{"formula": "ZnInAlTe2Se2", "sg": "P1, No. 1", "case": "T = 600 K", "xc": "r2SCAN+rVV10", "median phonon MFP for thermal transport [nm]": 43, "median vg (heat carriers) [km s⁻¹]": 1.9, "median lifetime of heat-carrying phonons [ps]": 20}
{"formula": "L12 TiPd3", "sg": "Pm-3m", "case": "at 300 K", "xc": "DFT-r2SCAN", "median phonon MFP for thermal transport [nm]": 10, "median vg (heat carriers) [km s⁻¹]": 2.3, "median lifetime of heat-carrying phonons [ps]": 4.5}
{"formula": "zircon-type ytterbium orthovanadate", "case": "T = 600 K", "xc": "DFT-r2SCAN", "median phonon MFP for thermal transport [nm]": 8.4, "median vg (heat carriers) [km s⁻¹]": 2.8, "median lifetime of heat-carrying phonons [ps]": 3.0}
{"formula": "barium indium phosphide Ba3In2P4", "sg": "C2/c, No. 15", "case": "T = 600 K", "xc": "r2SCAN+rVV10", "median phonon MFP for thermal transport [nm]": 25, "median vg (heat carriers) [km s⁻¹]": 2.1, "median lifetime of heat-carrying phonons [ps]": 9.1}
{"formula": "sodium samarium telluride NaSmTe2", "sg": "R-3m, No. 166", "case": "T = 300 K", "xc": "r2SCAN+rVV10", "median phonon MFP for thermal transport [nm]": 17, "median vg (heat carriers) [km s⁻¹]": 1.4, "median lifetime of heat-carrying phonons [ps]": 12}
{"formula": "rock-salt MgS", "sg": "Fm-3m", "case": "at 300 K", "xc": "DFT-r2SCAN", "median phonon MFP for thermal transport [nm]": 18, "median vg (heat carriers) [km s⁻¹]": 4.0, "median lifetime of heat-carrying phonons [ps]": 4.8}
{"formula": "Dy2Sn2O7", "sg": "Fd-3m", "case": "at 300 K", "xc": "DFT-r2SCAN", "median phonon MFP for thermal transport [nm]": 76, "median vg (heat carriers) [km s⁻¹]": 3.3, "median lifetime of heat-carrying phonons [ps]": 14}
{"formula": "barium aluminum nitride Ba3Al2N4", "sg": "Pnna, No. 52", "case": "T = 300 K", "xc": "DFT-r2SCAN", "median phonon MFP for thermal transport [nm]": 6.0, "median vg (heat carriers) [km s⁻¹]": 2.3, "median lifetime of heat-carrying phonons [ps]": 1.8}